{"formula": "gaseous MoCp2Br⁺", "case": "singlet, cation of: bromobis(cyclopentadienyl)molybdenum", "xc": "ωB97M-V//ωB97X-D3(BJ)", "remark": "a ground state's spin is unsure", "relative electronic energy of the triplet (singlet = 0) [eV]": 0.04}
{"formula": "gaseous IrCl2(NH2)", "case": "name: amidodichloroiridium", "xc": "r2SCAN-D4//ωB97X-D3(BJ)", "relative electronic energy of the triplet (singlet = 0) [eV]": 0.30}
{"formula": "gaseous PtCl(CO)⁺", "case": "singlet, cation of: carbonylchloroplatinum", "xc": "B2GP-PLYP-D3(BJ)//ωB97X-D3(BJ)", "relative electronic energy of the triplet (singlet = 0) [eV]": 0.55}
{"formula": "gaseous TaO(NH2)", "case": "name: amidooxotantalum", "xc": "B2GP-PLYP-D3(BJ)//ωB97X-D3(BJ)", "relative electronic energy of the triplet (singlet = 0) [eV]": 0.33}